First-principles data

Compound & Space group & Functional & Result \\
\hline
monoclinic AgBO$_{2}$ & C2/c & r2SCAN+rVV10 & average electron effective mass 0.72 m₀ \\
Y3Si6N11 & P4bm & GW (G₀W₀@r2SCAN) & calculated electronic band gap 4.80 eV \\
Y8Ge3AsS4 & R-3m & r2SCAN & centre of gravity of the occupied As 4s states with respect to the Fermi energy -11.06 eV; As 4p orbital occupancy per atom 4.0; centre of gravity of the occupied As 4p states with respect to the Fermi energy -2.91 eV; S 3p orbital occupancy per atom 4.7; centre of gravity of the occupied S 3p states with respect to the Fermi energy -4.75 eV \\
monoclinic Ti$_{2}$Ta$_{5}$Nb$_{5}$ intermetallic & C2/m & r2SCAN & electric field gradient V$_{zz}$ at Ti 0.41 ×10²¹ V/m²; quadrupole asymmetry parameter for titanium 0.37; magnitude of the Ti quadrupole coupling constant 2.46 MHz; highest Ti NQR frequency 0.519 MHz \\